DFT results

DFT-PBEsol gives TaPdCuIn (space group F-43m) a lowest zone-centre optic mode frequency (negative when imaginary) of 122.8 cm-1.